Simulation summary

crystal	symmetry	system	functional	electron band mass [m_e]
CdBi2S4	R-3m	uniaxially strained by +1.5% along [1-100]	HSE06+D3	0.24
yttrium disilicate	P2_1/m	+4.5% shear, axes [001] and [010]	PBEsol	0.47